Calculated properties

## fluorite-type niobium dihydride (Fm-3m)
PBE results
density of states within about 0.2 eV of the Fermi level: 0.336 states/eV per atom
mean Fermi velocity: 5.366 10⁵ m/s
shear modulus (Hill average): 82.16 GPa
Young's modulus (Hill average): 214.1 GPa
elastic constant C11: 276.6 GPa
elastic constant C12: 133.0 GPa

## Cr2OSBr2 (Pmm2)
r2SCAN+rVV10 results
volume: 20.2 Å³/atom

## Sn4S5Se3 (P3m1), under biaxial strain of -4.5% in the (0001) plane
PBE+D3(BJ) results
strain normal to the (0001) plane: 3.234 %

## WMoS2Te2, atomically thin sheet
PBEsol results
remark: without LO-TO splitting
highest zone-center phonon frequency: 408 cm-1

## NbCd3 intermetallic (Pm-3m)
PBEsol results
bulk modulus: 115 GPa

## lithium lanthanum iron oxide LiLa2FeO6 (R-3), under biaxial strain of +2.4% in the (0001) plane
PBEsol results
remark: doubtful: two programs disagree under PBEsol
theoretical band gap: 0.45 eV

## YTaAg3Ga3 intermetallic (P-4m2), under biaxial strain of +1.5% in the (110) plane
PET-OMAD-S (machine-learned potential) results
volume: 18.1 Å³/atom

## zirconium titanium nitride ZrTi2N3 (C2/c)
PBEsol results
volume: 10.2 Å³/atom

## PtCu4Al2 intermetallic (R3m), +1.6% uniaxial strain parallel to [0001]
PBEsol results
lattice constant a: 2.692 Å
lattice constant c: 44.35 Å
density: 9.005 g/cm³
mean distance to the nearest neighbour: 2.557 Å
shortest distance from Pt to its first shell of neighbours: 2.654 Å
longest distance from Pt to its first shell of neighbours: 2.692 Å

## Sn3SiO8 (Cmmm), at 20 GPa
rigid-ion Morse (force field) results
volume: 10.2 Å³/atom

## SnPbSi2Ge4 (I-4), +2% biaxial strain in the (001) plane, other dimensions held
LDA results
energy relative to the unstrained cell: 8.873 meV/atom
mean in-plane stress, positive in tension: 2.748 GPa

## SrPbTiSnO6 (P4mm)
SevenNet-l3i5+D3(BJ) (machine-learned potential) results
volume: 13.0 Å³/atom

## cadmium zinc oxide CdZn3O4 (R3m), under biaxial strain of +1.5% in the (0001) plane
PBEsol results
volume: 13.0 Å³/atom

## gold copper arsenide AuCuAs (P4/nmm)
PET-OMat-S (machine-learned potential) results
lowest optical phonon at the zone centre (negative if imaginary): 27.68 cm⁻¹

## β-GaSe (P63/mmc), -2.25% biaxial strain in the (0001) plane
PBE+D3(BJ) results
lattice constant a: 3.692 Å
lattice constant c: 16.15 Å
density: 5.182 g/cm³
mean distance to the nearest neighbour: 2.453 Å
shortest distance from Ga to its first shell of neighbours: 2.447 Å
longest distance from Ga to its first shell of neighbours: 2.459 Å
experiment: unstrained GaSe (hexagonal, P63/mmc): a = 3.755, c = 15.94 Å, density 5.03 g/cm³

## TaW3S2Se6 (Pm), +0.75% uniaxial strain along [001]
LDA results
density of states within about 0.4 eV of the Fermi level: 0.260 states/eV per atom
energy relative to the unstrained cell: 0.258 meV/atom
uniaxial stress, positive in tension: 0.564 GPa

## PdNi intermetallic (P-6m2), under biaxial strain of +2.25% in the (10-10) plane
AM05 results
density of states within about 0.2 eV of the Fermi level: 1.965 states/eV per atom
mean Fermi velocity: 2.197 10⁵ m/s
spin polarisation near the Fermi level: -80.85 %
largest spin moment on one atom: 0.871 μB
energy relative to the unstrained cell: 11.97 meV/atom
mean in-plane stress, positive in tension: 6.478 GPa

## GaAlNAs (P3m1), -1.2% uniaxial strain along [11-20]
MACE-MPA-0 (machine-learned potential) results
energy relative to the unstrained cell: 0.707 meV/atom
uniaxial stress, positive in tension: -1.152 GPa

## Co4InTl intermetallic (P-6m2)
LDA results
formation energy: 0.42 eV/atom

## SnGe2Se3 (P3m1)
LDA results
shear modulus (Hill average): 32.54 GPa
Young's modulus (Hill average): 80.52 GPa
elastic constant C11: 115.1 GPa
elastic constant C12: 26.66 GPa
elastic constant C13: 34.38 GPa

## Zr2VIn2 (P4/mbm)
PBE results
lattice constant a: 7.384 Å
lattice constant c: 4.028 Å

## TaNbAsP (Imm2)
PBEsol results
density of states within about 0.2 eV of the Fermi level: 0.152 states/eV per atom
mean Fermi velocity: 3.489 10⁵ m/s

## Sn5Se2Te3 (R-3m), +2.4% uniaxial strain parallel to [0001]
PET-MAD-S 1.6 (machine-learned potential) results
volume: 30.7 Å³/atom

## WGeO4 (P4/mmm)
LDA results
lowest optical phonon at the zone centre (negative if imaginary): 139.2 cm⁻¹